Calculated properties

We ran r2SCAN+D3(BJ) on a two-dimensional structure of monoclinic zirconium niobium telluride ZrNb₂Te₆ (space group #12) (2-layer-thick film) (remark: doubtful: the cells may differ in a second way, such as a distortion that only some of them made, so their differences needn't come from the stated change) and found that its average DOS within approximately ±0.2 eV of the Fermi level is 0.652 states/eV per atom.

When tetragonal Mg₄AgIn₅ intermetallic (space group #123) is calculated with r2SCAN meta-GGA, the average DOS within approximately ±0.2 eV of the Fermi level is 0.319 states/eV per atom.

We ran r2SCAN meta-GGA on a (11-20) film of BaSr2Cu (about 9 Å thick (on the ordered crystal's own axes)) and found that its average DOS within approximately ±0.2 eV of the Fermi level is 1.371 states/eV per atom.

We ran r2SCAN meta-GGA on a (110) slab of tetragonal Rh₈Ni intermetallic (space group #139) (film thickness 16.9 Å) and found that its average DOS within approximately ±0.2 eV of the Fermi level is 1.583 states/eV per atom.